First-principles data

[r²SCAN] amorphous In-Ga-Zn oxide (In:Ga:Zn = 4:1:1), In atom (neighbours O at 2.11, 2.15, 2.17, 2.21 and 2.27 Å; nearest metal Ga at 3.29 Å; 2.17 Å from the defect) at an O vacancy (charge +2; the missing O was bonded to 3 In and 1 Ga; nearest metals In at 2.2 Å, Ga at 2.2 Å, In at 2.4 Å, In at 2.7 Å and Zn at 3.0 Å) (remark: such values missed their lab check, which had only other elements; a learned potential made the glass; includes a lasting rearrangement of the glass): nuclear quadrupole interaction constant C_Q(¹¹⁵In) = -129 MHz, EFG asymmetry parameter η = 0.32
[LC-ωPBE-D3(BJ)/SMD//B3LYP-D4] reaction HF + Sb(OH)₂(OSb(OH)₂) → SbF(OH)₂ + Sb(OH)₃ in aqueous solution, pure water as a continuum only, non-dissociated solutes at 1 mol/L (remark: checked against only a few measurements; the continuum hydrates HF too weakly): free energy of reaction ΔG_r (T = 25 °C) = -39.9 kJ mol⁻¹
[r2SCAN ΔSCF on r2SCAN+rVV10 geometries] AlN(10-10), with one OH on each top Al and one H on each top N, surface O atom (bonded to 2 H and Al; donating an H bond to Cl, donating an H bond to O; 0.1 Å above the adsorbate-free surface's top heavy atom) beside reacted HCl (split into Cl (with no bond to the surface) and H (on O)), coverage 1.08 per nm² (remark: its lab check passed, but had no case like this; the surface is metastable, as it has a lower form; other products may be lower): O 1s core-electron binding energy (CEBE) from the adsorbate-free substrate's vacuum level on a scale anchored to one measured line = 538.39 eV
[LDA] polar Pca2₁ phase of Hf₀.₅Zr₀.₅O₂ with 18.8 cat.% La and compensating vacancies on 4.69% of O sites, fully relaxed, one Hf₁₃Zr₁₃La₆O₆₁ special quasirandom structure (SQS), single-domain, x_1 along the long axis and x_3 along P, with P referenced to fluorite (remark: not checked against measurements): piezoelectric strain coefficient d31 = 0.6 pm/V, piezoelectric strain coefficient d32 = -0.7 pm/V, piezoelectric strain coefficient d15 = 2.7 pm/V, piezoelectric strain coefficient d24 = 11.5 pm/V